Sc$_2$Au$_4$Zn$_3$ (C2/m, monoclinic) was studied in r²SCAN, where its orbital-resolved DOS at E$_F$ for Sc 3d (eV⁻¹ per Sc atom) equals 0.96, its orbital-resolved DOS at E$_F$ for Au 5d (eV⁻¹ per Au atom) equals 0.077 and its orbital-resolved DOS at E$_F$ for Zn 3d (eV⁻¹ per Zn atom) equals 0.006.
K$_3$LiZn$_2$F$_9$ (P$\bar{3}$m1, trigonal) was studied in r²SCAN, where its orbital-resolved DOS at E$_F$ for Zn 3d (eV⁻¹ per Zn atom) equals 0.42 and its orbital-resolved DOS at E$_F$ for F 2p (eV⁻¹ per F atom) equals 0.21.
Within r²SCAN, Pu2N2Te (I4/mmm) is found to have an orbital-resolved DOS at E$_F$ for Pu 6d (eV⁻¹ per Pu atom) of 0.037, an orbital-resolved DOS at E$_F$ for Pu 5f (eV⁻¹ per Pu atom) of 0.80, an orbital-resolved DOS at E$_F$ for N 2p (eV⁻¹ per N atom) of 0.039, an orbital-resolved DOS at E$_F$ for Te 5s (eV⁻¹ per Te atom) of 0.003 and an orbital-resolved DOS at E$_F$ for Te 5p (eV⁻¹ per Te atom) of 0.042.
Ni6GaSb (P4/mmm) was studied in r²SCAN, where its orbital-resolved DOS at E$_F$ for Ni 3d (eV⁻¹ per Ni atom) equals 0.77, its orbital-resolved DOS at E$_F$ for Ga 4s (eV⁻¹ per Ga atom) equals 0.003, its orbital-resolved DOS at E$_F$ for Ga 4p (eV⁻¹ per Ga atom) equals 0.054, its orbital-resolved DOS at E$_F$ for Sb 5s (eV⁻¹ per Sb atom) equals 0.002 and its orbital-resolved DOS at E$_F$ for Sb 5p (eV⁻¹ per Sb atom) equals 0.11.